rev-vdW-DF2 run on trifluoroacetylacetone (enol) adsorbed on bare NiSi(010), in the setting Pnma, whose b is the shortest axis, coverage 0.89 per nm², intact (remark: may include a relaxation of the slab itself; the thin slab distorts; the surface is metastable, as it has a lower form) finished: shortest bond from adsorbate O to surface Si = 1.73 Å
DD-r2SCAN + one-dimensional multiphonon theory with HSE06 coupling run on c-Si, (V_Si–Se_Si) defect complex, net spin 2 μB at charge 0 and 1 μB at charge -1 (remark: the spin is unsure; such values missed their lab check badly, and real capture can be far faster) finished: direct multiphonon capture cross-section at 300 K (electron capture at charge 0) = 1.8e-15 cm²
DD-RSH-CAM run on zinc-blende BN, F_N defect finished: distance from the F atom to its nearest neighbour, B (charge +2) = 1.76 Å, displacement of the F atom from the lattice site (charge +2) = 0.04 Å, distance from the F atom to its nearest neighbour, B (charge +1) = 1.60 Å, displacement of the F atom from the lattice site (charge +1) = 0.23 Å, distance from the F atom to its nearest neighbour, B (charge 0) = 1.50 Å, displacement of the F atom from the lattice site (charge 0) = 0.32 Å
r2SCAN meta-GGA run on ZnO in the NaCl (B1) structure containing 4.17% strontium on the metal sites, stress-free, one quasi-random Zn46Sr2O48 cell (remark: the same calculation in r2SCAN+rVV10 missed its lab check) finished: energy relative to the wurtzite phase = 212.7 meV per formula unit